First-principles data

## AgSb$_{3}$ [R$\bar{3}$m, #166]
AM05 results
DOS within ~0.4 eV of E$_{F}$: 0.476 states/eV per atom

## SrRhF$_{6}$ (11$\bar{2}$0) surface [R$\bar{3}$m, #166], thickness t = 10.8 Å
DFT-HSE06 results
electron affinity χ: 7.87 eV